Compound; Symmetry; System; Theory; Surface energy σ [J m-2]
B2 cobalt aluminide; -; (210) surface plane; r²SCAN; 2.67
Pd3Au3Zn2Al4; P-3m1; (11-20) surface; r²SCAN; 1.03
Cs6RhPd23Te12; Cm; (001) surface plane; RPBE; 0.13
α-MoSi2; I4/mmm; (101) surface; r²SCAN; 2.34
Pt6AlSi2; P-62m; (10-10) surface plane; r²SCAN; 1.52
AgCd3Pd(PO4)3; C2/c; (110) surface plane; r²SCAN+rVV10; 0.85
RbKPbSnBr2Cl4; P-1; (001) surface plane; r²SCAN+rVV10; 0.21
Sr2Cu2ZnO2Te2; I4/mmm; (114) surface plane; r²SCAN; 0.58
Sr2Ca3Cr2O7; Immm; (001) surface plane; r²SCAN; 0.83
MgHf4MoN6; C2/m; (131) surface plane; r²SCAN; 1.60
CdBe3S4; P21; (100) surface plane; r²SCAN+rVV10; 0.69
La2Ir3Al9; Cmcm; (100) surface; r²SCAN; 1.56